## Ru4AlGe5 (Amm2, no. 38)
PET-OMat-S (machine-learned potential) results
remark: doubtful: the cell and its end members may not have kept one structure
mixing energy relative to Ru2Al3 and Ru2Ge3 in the I4/mmm structure: -9.136 meV/atom